Computed values

At the r2SCAN level, Sc₂CuZn [P4/mmm, No. 123] shows an energy of formation of -0.34 eV/atom.
At the r2SCAN level, Mg₃IrCu₂ [P-3m1, No. 164] shows an absorption of a small sphere in water (400 to 700 nm) of 20 μm²/μm³ and an absorption of a small sphere in water (700 to 1350 nm) of 2.8 μm²/μm³.
According to r2SCAN+rVV10, NbNi₂TeSe₂ [P2₁/m, No. 11] has a states at the Fermi level per eV per atom of its element (Ni 3d) of 0.51, a states at the Fermi level per eV per atom of its element (Nb 4d) of 0.39, a states at the Fermi level per eV per atom of its element (Te 5s) of 0.009, a states at the Fermi level per eV per atom of its element (Te 5p) of 0.37 and a states at the Fermi level per eV per atom of its element (Se 4p) of 0.17.
At the r2SCAN+rVV10 shifted to the HSE06 gap level, Cs₃Sr₂PaSe₆ [C2/m, No. 12] shows an onset of direct absorption at 1 per μm of 3.24 eV, a computed onset above band gap of 0.25 eV, an onset of direct absorption at 10 per μm of 3.31 eV, a direct absorption at 589 nm of 0.00 per μm and an efficiency of an ideal solar cell 0.5 μm thick by direct absorption of 3.2 %.